Computed values

TASK gives the N_O centre near the interface of Al2O3-capped Al0.25Ga0.75N(0001) (1.0 Å into the amorphous Al2O3 from interface 1, the Ga face, (0001), of Al0.25Ga0.75N against Al2O3, at a site bonded to 2 Al + 1 Ga) (remark: one site in one model; the same calculation in HSE06 missed its lab check) a transition level above valence band of Al0.25Ga0.75N (0/-1) of 1.84 eV. TASK predicts that an Se-substituted N dangling bond with two Si back-bonds near the Si3N4/polar Al0.25Ga0.75N interfaces (3.3 Å into the amorphous Si3N4 from interface 1, the metal face, (0001), of Al0.25Ga0.75N against Si3N4) (remark: one site in one model; one charge is only metastable; the glass itself may hold the carrier; the carrier is trapped on other atoms nearby; the same calculation in HSE06 missed its lab check) has a transition level above valence band of Al0.25Ga0.75N (+1/0) of 0.43 eV. r²SCAN predicts that a Ga-site vacancy close to the interface of SiO2 on the polar Al0.25Ga0.75N faces (5.8 Å into the Al0.25Ga0.75N from interface 1, the metal face, (0001), of Al0.25Ga0.75N against SiO2, at a site bonded to 4 N) (remark: one site in one model; the defect moves or rebonds away from this site; not converged with the cell's size; a broken-symmetry spin state; the same calculation in HSE06 missed its lab check) has a transition level above valence band of Al0.25Ga0.75N (+2/0) of 0.27 eV.